DFT results

* alpha-Al2O3, (N(O) + Zr(Al)) complex, lowest-energy configuration for each charge state: DFT-HSE06 (remark: not checked against measurements) V_rel (q = +1, EF = VBM) 12.5 Å^3, relaxation volume ΔV_rel of the +1 charge state, Fermi energy at the conduction band edge 20.7 Å^3
* single-layer CuInP2Se6 with the CuInP2S6 structure, at -4% biaxial strain, relaxed from a polar start, dipole pointing down: DFT-PBEsol (remark: not checked against measurements; it has no polar well) valence-band maximum (VBM) vs. vacuum above the slab -4.771 eV, E_CBM − E_vac (top side) -4.017 eV
* bare tetragonal SrTiO3(001), SrO-ended, ordered monolayer of the thiol C12H26S (R-SH → RS* + H*, R = dodecyl, H* on a surface anion), 3.3 molecules per square nanometre, with 1 in the computational cell: BEEF-vdW on rev-vdW-DF2 geometries (remark: this kind of calculation missed its lab check; such changes were mostly too negative) work function shift relative to the uncoated surface, from the vacuum potential step in the absence of band bending 2.52 eV
* amorphous In-Ga-Zn-O (In:Ga:Zn = 1:3:2), Ga atom (bonded to 4 O; 3.24 Å from the defect) at an O vacancy with one H 2.1 Å away (charge -1; as H on metal; the missing O was bonded to 1 In, 1 Ga and 1 Zn; the metals nearest to the vacant site are Zn at 1.5 Å, Ga at 1.6 Å, In at 2.4 Å, Ga at 3.1 Å and Zn at 3.3 Å): DFT-r2SCAN (remark: not checked against measurements; a learned potential made the glass; the structure isn't a minimum in HSE06; metals trap two of the electrons, and in HSE06 such forms are almost never as stable as charge +1; without the cell's charged background, about 0.2 eV higher per unit of positive charge; with the core hole its sign may differ) ΔEB(Ga 1s, initial state) with respect to the pristine-film Ga average -0.29 eV, initial-state Ga 1s core-level shift (CLS) from the same atom's binding energy in the pristine structure -0.23 eV